Task: estimate the r²SCAN and r²SCAN+rVV10 result for BaEr2Se4 (No. 62).
Answer: electronic permittivity 6.23, ionic permittivity 8.11, refractive index 2.50, birefringence 0.077, reflectance below the gap 0.183 and electronic polarisability 29.7 Å³ per formula unit

Q: What does HSE06 + SOC give for holes in CsHSi2O5 (Pnma) (remark: The holes are so heavy that they may hop rather than move in bands, which the calculation assumes)?
A: The Seebeck coefficient at 300 K (doping 1e+18 per cm³) is 743 μV/K, the Seebeck coefficient at 300 K (doping 1e+19 per cm³) is 545 μV/K, the Seebeck coefficient at 300 K (doping 1e+20 per cm³) is 346 μV/K and the Seebeck coefficient at 300 K (doping 1e+21 per cm³) is 146 μV/K.

Task: estimate the HSE06 + SOC result for CuGaTeSe (No. 9).
Answer: undoped Seebeck coefficient with scattering by density of states (900 K) -701 μV/K

Task: estimate the r²SCAN and r²SCAN+rVV10 result for In2TeSe (P-6m2).
Answer: static dielectric constant 10.8

Task: estimate the r2SCAN result for Na4Li5(BO3)3 (No. 15) (at 300 kelvin).
Answer: lattice thermal conductivity within one 100 nm grain (a) 1.6 W/(m K), lattice thermal conductivity within one 100 nm grain (b) 1.3 W/(m K) and lattice thermal conductivity within one 100 nm grain (c) 1.6 W/(m K)

Task: estimate the HSE06 + SOC result for free carriers (electrons) in MgSeO3 (No. 62).
Answer: Seebeck coefficient at 900 K (doping 1e+18 per cm³) -749 μV/K, Seebeck coefficient at 900 K (doping 1e+19 per cm³) -551 μV/K, Seebeck coefficient at 900 K (doping 1e+20 per cm³) -353 μV/K and Seebeck coefficient at 900 K (doping 1e+21 per cm³) -161 μV/K

Q: What does r2SCAN give for Tl3BS3 (No. 11)?
A: The isochoric specific heat at 298 K is 0.215 J/(g K).

Q: What does HSE06 + SOC give for holes in C18H15AgN4O4 (No. 2) (remark: The holes are so heavy that they may hop rather than move in bands, which the calculation assumes)?
A: The Seebeck coefficient at 300 K (doping 1e+18 per cm³) is 682 μV/K, the Seebeck coefficient at 300 K (doping 1e+19 per cm³) is 484 μV/K, the Seebeck coefficient at 300 K (doping 1e+20 per cm³) is 288 μV/K and the Seebeck coefficient at 300 K (doping 1e+21 per cm³) is 98 μV/K.

Q: What does r²SCAN+rVV10 and r²SCAN give for Hg2CdS3 (Cc)?
A: The largest shear thickness coupling k2 is 10.0 %, the largest clamped film e31f is 0.73 C/m² and the largest harvesting figure is 3.3 GPa.

Q: What does r²SCAN + SOC give for free carriers (electrons) in YCuS2 (No. 62)?
A: The Seebeck coefficient at 300 K (doping 1e+18 per cm³) is -612 μV/K, the Seebeck coefficient at 300 K (doping 1e+19 per cm³) is -414 μV/K, the Seebeck coefficient at 300 K (doping 1e+20 per cm³) is -219 μV/K and the Seebeck coefficient at 300 K (doping 1e+21 per cm³) is -60 μV/K.

Task: estimate the r²SCAN+U result for Ni2HfGeO6 (No. 146) (at 600 kelvin).
Answer: cubic forces at classical thermal displacements percent of harmonic 20, four phonon percent of heat carrying phonons scattering 6 and tunnelling percent of conductivity 9

Task: estimate the PBEsol + SOC result for L21 Rh2CuSn.
Answer: superconducting temperature at other mu star (0.10) 0.00 K and superconducting temperature at other mu star (0.16) 0.00 K